Ti₄Re₃Ni (space group P4/mmm, tetragonal); r²SCAN; bulk modulus: 217 GPa